Na₄LiPa₃Te₈ (No. 166) / r2SCAN+rVV10 / Li–Te nearest-neighbor distance: 3.08 Å / Pa–Te nearest-neighbor distance: 3.09 Å / Na–Te nearest-neighbor distance: 3.18 Å
TbPd₂Ga (No. 62) / r2SCAN / Pd–Ga nearest-neighbor distance: 2.53 Å / Tb–Ga nearest-neighbor distance: 2.99 Å
Cs₄Ce₃AgS₈ (No. 166) / r2SCAN+rVV10 / Ce–S nearest-neighbor distance: 2.76 Å / Ag–S nearest-neighbor distance: 2.88 Å / Cs–S nearest-neighbor distance: 3.42 Å
Cs₂PaTe₃O₁₂ (No. 166) / r2SCAN / Te–O nearest-neighbor distance: 1.94 Å / Pa–O nearest-neighbor distance: 2.17 Å / Cs–O nearest-neighbor distance: 3.25 Å
Ni₂Co₂Te₅ (No. 2) / r2SCAN / Co–Te nearest-neighbor distance: 2.56 Å / Ni–Te nearest-neighbor distance: 2.58 Å
TlAlSn2F8 (P-1) / r2SCAN / Al–F nearest-neighbor distance: 1.80 Å / Sn–F nearest-neighbor distance: 2.17 Å / Tl–F nearest-neighbor distance: 2.84 Å
C₁₇H₁₄ClNO (No. 4) / r2SCAN+rVV10 / H–N nearest-neighbor distance: 1.02 Å / C–H nearest-neighbor distance: 1.08 Å / nearest-neighbour spacing d(C–C): 1.21 Å / C–O nearest-neighbor distance: 1.24 Å / C–Cl nearest-neighbor distance: 1.73 Å
KS₂O₃ (potassium tetrathionate) (No. 9) / r2SCAN / S–O nearest-neighbor distance: 1.45 Å / nearest-neighbour spacing d(S–S): 2.01 Å / K–O nearest-neighbor distance: 2.63 Å
Rb2SiOSe2 (C2/m) / r2SCAN+rVV10 / Si–O nearest-neighbor distance: 1.71 Å / Si–Se nearest-neighbor distance: 2.21 Å / Rb–Se nearest-neighbor distance: 3.38 Å
ordered K₁.₅Li₀.₅CdH₄ (No. 164) / r2SCAN / Cd–H nearest-neighbor distance: 1.76 Å / Li–H nearest-neighbor distance: 2.11 Å / K–H nearest-neighbor distance: 2.56 Å
NaMn₂Cl₆ (No. 12) / r2SCAN+U / Mn–Cl nearest-neighbor distance: 2.38 Å / Na–Cl nearest-neighbor distance: 2.83 Å
EuRhGe₃ (No. 107) / r2SCAN / Rh–Ge nearest-neighbor distance: 2.39 Å / Eu–Ge nearest-neighbor distance: 3.23 Å
NaSr2InI6 (R3) / r2SCAN+rVV10 / Na–I nearest-neighbor distance: 3.18 Å / Sr–I nearest-neighbor distance: 3.25 Å / In–I nearest-neighbor distance: 3.36 Å
Ca₂CrNbO₆ (No. 225) / r2SCAN+U / Cr–O nearest-neighbor distance: 1.93 Å / Nb–O nearest-neighbor distance: 1.96 Å / Ca–O nearest-neighbor distance: 2.75 Å
Sc6Sb2AsSe3 (C2/m) / r2SCAN / Sc–As nearest-neighbor distance: 2.68 Å / Sc–Se nearest-neighbor distance: 2.71 Å / Sc–Sb nearest-neighbor distance: 2.86 Å
Ba₄P₂I (No. 166) / r2SCAN+rVV10 / Ba–P nearest-neighbor distance: 3.18 Å / Ba–I nearest-neighbor distance: 3.67 Å